Calculated properties

Task: estimate the MACE-MPA-0 (machine-learned potential) result for Nb2CoCu (I4/mmm) (+1.5% uniaxial strain along [110]).
Answer: total energy per atom referenced to zero strain 1.221 meV/atom and uniaxial stress (tension positive) 1.691 GPa